DFT results

## porous organosilicate glass (SiCOH) with two methyl groups to three Si
r2SCAN on r2SCAN+rVV10 cells results
remark: the glass is a bond-switching model
calculated gap with tail states: 6.39 eV